## Sr2ZnS2F2 (space group P-4m2)
HSE06 results
lowest optical phonon frequency at Γ (imaginary shown as negative): 84.68 cm-1

## W2GaP (space group P4mm, tetragonal), cell parameters taken from W2SiP
HSEsol results
lowest optical phonon frequency at Γ (imaginary shown as negative): 148.2 cm-1